PBEsol gives TaAl3 (space group I4/mmm) (D022 structure, in biaxial tension in (110), equal strains in the plane, free along its normal) an average biaxial true stress at 0.8% equibiaxial strain of 2.69 GPa, an average biaxial true stress at 2% equibiaxial strain of 6.35 GPa, an average biaxial true stress at 4% equibiaxial strain of 11.5 GPa, an average biaxial true stress at 6% equibiaxial strain of 15.6 GPa, an average biaxial true stress at 8% equibiaxial strain of 18.8 GPa and an average biaxial true stress at 10% equibiaxial strain of 21.1 GPa.
RPBE gives AlAs (space group F-43m) (in biaxial tension in (111), equal strains in the plane, free along its normal) an average biaxial true stress at 12% equibiaxial strain of 10.6 GPa, an average biaxial true stress at 14% equibiaxial strain of 11.2 GPa, an average biaxial true stress at 16% equibiaxial strain of 11.6 GPa, an average biaxial true stress at 18% equibiaxial strain of 11.8 GPa, an average biaxial true stress at 20% equibiaxial strain of 11.9 GPa and an average biaxial true stress at 22% equibiaxial strain of 11.9 GPa.
PBEsol predicts that GeTe (space group R3m, no. 160) (polar rhombohedral structure, in biaxial tension in (11-20), equal strains in the plane, free along its normal) (remark: past the first instability in r2SCAN) has an average biaxial true stress at 8% equibiaxial strain of 4.42 GPa, an average biaxial true stress at 10% equibiaxial strain of 4.83 GPa, an average biaxial true stress at 12% equibiaxial strain of 5.04 GPa, an average biaxial true stress at 14% equibiaxial strain of 5.12 GPa, an average biaxial true stress at 16% equibiaxial strain of 5.01 GPa and an average biaxial true stress at 18% equibiaxial strain of 4.74 GPa.
RPBE predicts that NbAl3 (space group I4/mmm) (D022 structure, in biaxial tension in (100), equal strains in the plane, free along its normal) (remark: past the first instability in r2SCAN) has an average biaxial true stress at 10% equibiaxial strain of 15.0 GPa, an average biaxial true stress at 11% equibiaxial strain of 15.1 GPa, an average biaxial true stress at 11.5% equibiaxial strain of 14.9 GPa and an average biaxial true stress at 12% equibiaxial strain of 14.4 GPa.